Simulation summary

r2SCAN+SOC run on Mn5Si3-type Si3Y5, substitutional Hf on the Y site (Hf_Y) (8-fold site), substitution level 1/20 finished: density of states N(E) averaged over approximately EF ± 0.4 eV = 0.595 states/eV per atom
rVV10 run on ordered PtSe1.5Te0.5 (#10), substitutional Bi on the Te site (Bi_Te), substitution level 1/4 finished: density of states N(E) averaged over approximately EF ± 0.4 eV = 0.324 states/eV per atom
r2SCAN run on O12SrW4 (#229), neutral O monovacancy (V_O), 34-atom supercell (remark: doubtful) finished: density of states N(E) averaged over approximately EF ± 0.4 eV = 0.226 states/eV per atom
r2SCAN run on Mo5V4 (#12) finished: density of states N(E) averaged over approximately EF ± 0.4 eV = 0.678 states/eV per atom
HISS run on ordered HfTaSe3.5Te0.5 (#6), neutral interstitial Ta (Ta_i), 24-atom supercell finished: density of states N(E) averaged over approximately EF ± 0.4 eV = 0.202 states/eV per atom
r2SCAN run on FeNi2 (P-3m1), Li substituting for Ni, 1 in 18 finished: density of states N(E) averaged over approximately EF ± 0.4 eV = 0.831 states/eV per atom, spin polarization P close to the Fermi level = -66.56 %, cell spin magnetic moment = 37.39 Bohr magnetons, highest spin magnetic moment among all atomic sites = 2.941 Bohr magnetons
WC run on B2 nickel monoaluminide, substitutional Ir on the Al site (Ir_Al), substitution level 1/16 finished: density of states N(E) averaged over approximately EF ± 0.4 eV = 0.447 states/eV per atom
HSE06 run on Al9BaPd2 (#191) finished: density of states N(E) averaged over approximately EF ± 0.4 eV = 0.299 states/eV per atom